Q: What does r2SCAN+rVV10 give for tetragonal Ga2BiSb in No. 122?
A: The gallium 4s density of states at the Fermi energy per eV per gallium atom is 0.00, the gallium 4p density of states at the Fermi energy per eV per gallium atom is 0.001, the bismuth 6s density of states at the Fermi energy per eV per bismuth atom is 0.00, the bismuth 6p density of states at the Fermi energy per eV per bismuth atom is 0.005, the antimony 5s density of states at the Fermi energy per eV per antimony atom is 0.00 and the antimony 5p density of states at the Fermi energy per eV per antimony atom is 0.005.

Q: What does r²SCAN give for full-Heusler Mn2VSi?
A: The magnetic ordering (Curie) temperature is 512 K, the mean-field critical temperature is 746 K, the TCW is -1240 K and the magnon energy bandwidth is 1020 meV.

Task: estimate the r2SCAN+U result for orthorhombic Ca2BiCrO6 in No. 36.
Answer: conduction-band density-of-states effective mass 6.4 m₀, effective conduction band density of states (300 K) 4.1e+20 cm^-3, energy separation to the next conduction band of the same spin 0.00 eV, separation between the spin-up and spin-down conduction band minima 0.90 eV, effective mass of a hole (m*h) 12 m₀ and valence band DOS mass 6.2 m₀

Task: estimate the r²SCAN result for hexagonal Nb4SnC2S in No. 187 (remark: metallic, and in good metals electrons carry most of the heat).
Answer: electronic contribution to the thermal conductivity at 300 K (Wiedemann–Franz law) 30 W/(m·K), K/G 2.01, compressional wave velocity 6.26 km s⁻¹, transverse sound velocity 3.42 km s⁻¹, average speed of sound 3.81 km s⁻¹, characteristic Debye temperature Θ 462 K and glass limit of κ_lat 1.2 W/(m·K)

Task: estimate the r²SCAN result for triclinic AuIn3O6 in No. 2.
Answer: first-order pressure coefficient of the electronic gap 36.4 meV/GPa, calculated ∂Eg/∂(ln V) -6.06 eV, calculated volume deformation potential of the minimum direct band gap -6.29 eV and incompressibility K 166 GPa

Task: estimate the r2SCAN+rVV10 result for Sb-121 Moessbauer spectrometry of rhombohedral La2BiSb in No. 166.
Answer: Sb isomer shift relative to InSb 1.07 mm/s, nuclear quadrupole coupling constant of antimony 0.12 mm/s, Vzz(Sb) -0.28 ×10²¹ V/m² and EFG asymmetry parameter η at the Sb site 0.00

Task: estimate the r2SCAN+rVV10 result for C7H11Cl4N2Sb in C2/c.
Answer: hole eff. mass (7° from ab-plane normal) 1.9 m₀, valence-band hole effective mass at an angle of 7° to a 8.2 m₀ and hole mass along the b-axis 36 m₀

Task: estimate the r2SCAN+rVV10 result for triclinic C8H12FNO4S in No. 2.
Answer: E_form -0.4 eV atom⁻¹

Q: What does r²SCAN give for hexagonal Ba2Ca3Al5Sn in No. 187?
A: The barium 5d density of states at the Fermi energy per eV per barium atom is 0.15, the calcium 3d density of states at the Fermi energy per eV per calcium atom is 0.24, the aluminum 3p density of states at the Fermi energy per eV per aluminum atom is 0.27, the tin 5s density of states at the Fermi energy per eV per tin atom is 0.010 and the tin 5p density of states at the Fermi energy per eV per tin atom is 0.20.

Q: What does r²SCAN give for monoclinic Li2SrNpF8 in No. 5?
A: The conduction-band density-of-states effective mass is 31 m₀, the effective conduction band density of states (300 K) is 4.3e+21 cm^-3, the energy separation to the next conduction band of the same spin is 0.12 eV, the separation between the spin-up and spin-down conduction band minima is 0.84 eV, the valence band DOS mass is 23 m₀ and the valence-band effective DOS at 300 K is 2.8e+21 cm^-3.

Task: estimate the GW (G₀W₀@r2SCAN) result for trigonal La3Ga3Al2SnO14 in No. 150.
Answer: calculated band-gap energy 6.3 eV

Task: estimate the r2SCAN+U+rVV10 shifted to the HSE06 gap result for triclinic NaFe2I2Br6 in No. 2.
Answer: refractive index at 589 nm for light polarized at 48° to b 2.05, refractive index at 589 nm at 16° to the c axis 2.42 and index of refraction at 589 nm along a principal axis tilted 22° from a 2.75

Q: What does r²SCAN give for tetragonal La4Mg3Ga in No. 123?
A: The E_form is -0.2 eV atom⁻¹.

Task: estimate the r²SCAN result for Cs4(HSeO4)2(H3AsO4)(SeO4) in P21.
Answer: volume per atom 17 Å^3/atom

Task: estimate the r²SCAN result for SrRuO3 in Pnma.
Answer: product of resistivity and electron mean free path along the least favourable axis 25.5 ×10⁻¹⁶ Ω m² and spin polarization of the current -100 %

Q: What does r²SCAN give for Ag2Au5Sb in Cmmm?
A: The ε1 at 633 nm is -16 and the imaginary permittivity ε″ at 633 nm is 14.